HSE06 gives Ir3Cu (P4/mmm) a B0 of 296 GPa. PBEsol gives Nb3TiC4 (Cmmm) a B0 of 308 GPa. LDA predicts that VWN2 (Pmm2) has a B0 of 407 GPa. MACE-MPA-0 (machine-learned potential) predicts that ScIrCoGa (F-43m) has a B0 of 174 GPa. PBEsol predicts that RuIn2 (Fddd) has a B0 of 134 GPa. PET-OMAD-S (machine-learned potential) predicts that Cd2MgSeTe2 (Imm2) has a B0 of 42 GPa. HSE06 gives VNi2Si3 (P-4m2) a B0 of 183 GPa. PBEsol gives Zn5CdS4Te2 (Cm) a B0 of 64 GPa. PET-OMAD-S (machine-learned potential) gives Ca3S2Se (Immm) a B0 of 56 GPa. MACE-MPA-0+D3(BJ) (machine-learned potential) gives Ca2ZnO3 (Pnma) a B0 of 110 GPa. PET-MAD-S 1.6+D3(BJ) (machine-learned potential) gives P8Se3S (Cm) a B0 of 28 GPa. HSE06 predicts that Pb2GeSn (P3m1) has a B0 of 38 GPa. PBEsol gives Co3CuAl4 (P4/mmm) a B0 of 175 GPa. PET-OMAD-S (machine-learned potential) predicts that Zr2MoRu (Fm-3m) has a B0 of 157 GPa. PBEsol predicts that Cd3BeS3Te (R3m) has a B0 of 60 GPa. MACE-MPA-0 (machine-learned potential) gives SrPtSeO6 (P312) a B0 of 96 GPa. MACE-MPA-0 (machine-learned potential) gives BeZn3S4 (I-42m) a B0 of 77 GPa. rVV10 predicts that TiZrSnSe6 (R3) has a B0 of 36 GPa. rVV10 gives Pb2NiF6 (P-3) a B0 of 76 GPa. PBEsol gives K2SrZn2S4 (C2/m) a B0 of 25 GPa. HSE06 predicts that HfZr2BC (C2/c) has a B0 of 156 GPa. PET-OMAD-S (machine-learned potential) predicts that Ba2AuAs (R3m) has a B0 of 26 GPa. PBEsol predicts that SrSnSeTe (Pmm2) has a B0 of 35 GPa. PET-OMat-S (machine-learned potential) gives HfTi4VN6 (P3m1) a B0 of 261 GPa. PBEsol predicts that Sr2ScNbO6 (Fm-3m) has a B0 of 164 GPa. PBEsol predicts that Pd4Au (C2/m) (remark: doubtful: it relaxed to a cell whose proportions differ from the given one's by over 8%) has a B0 of 198 GPa. MACE-MPA-0 (machine-learned potential) gives Ta2WNbC4 (Cmmm) a B0 of 384 GPa. SevenNet-0 (machine-learned potential) gives NiPtPb2 (P-3m1) a B0 of 91 GPa. PBEsol gives V2CPb (P6_3/mmc) a B0 of 140 GPa. PET-OMat-S (machine-learned potential) predicts that MgCd2Zn2O5 (Imm2) has a B0 of 109 GPa. PBEsol predicts that NbWMo4 (Cmm2) has a B0 of 269 GPa. PET-OMAD-S (machine-learned potential) predicts that CsK2InCl4 (P2/m) has a B0 of 17 GPa.